Computed values

crystal & symmetry & system & functional & theoretical photon energy of the first bright exciton (counted from G0W0's gap) [eV] \\
\hline
BCl4K & Pnma, No. 62 & gap: G0W0 & the Bethe-Salpeter equation (on r²SCAN's bands, from G0W0's gap) & 8.13 \\